Calculated properties

HSE06-D3(BJ)//r2SCAN+rVV10 run on Si(111), with one H on each top Si atom, etch step (*Si)SiI3 + I(g) → *Si• + SiI4(g) (I• breaking the last Si-Si back bond), 1.15 nm² cell (remark: this method missed its lab check on barriers; a lower path may exist; its electronic state is in doubt; semilocal DFT tends to lower or remove radicals' barriers) finished: activation barrier (from the adsorbed state) = 1.43 eV, reverse barrier (from the adsorbed products) = 1.39 eV
HSE06-D3(BJ)//r2SCAN+rVV10 run on amorphous SiO2 with 4.1 OH per nm², reaction O-H* + SiPh(OMe)3 → O-Si(OMe)3* + C6H6 (first ligand exchange), 1.45 nm² cell (remark: r2SCAN+rVV10 missed its lab check on barriers; one patch of a glass that a learned potential made) finished: activation barrier (from the adsorbed state) = 1.90 eV, transition-state energy (relative to the separated reactants) = 0.28 eV, reverse barrier (from the adsorbed products) = 2.55 eV, overall barrier (largest rise from any state to a later one, desorption included) = 1.90 eV
r2SCAN+rVV10 run on hydrogen-passivated (2×1) reconstruction of the silicon (001) surface, outside the reaction site, reaction SiCl4(g) → SiCl3* + Cl* (dissociative adsorption; SiCl3 goes to the Ge atom and Cl to the Si atom) at neighbouring atoms of two dimers in one row (bare Si and bare Ge), surface cell area 2.36 nm² (remark: this method missed its lab check on barriers) finished: activation barrier (from the adsorbed state) = 0.38 eV, transition-state energy (relative to the separated reactants) = 0.04 eV, reverse barrier = 2.49 eV, overall barrier (largest rise from any state to a later one) = 0.38 eV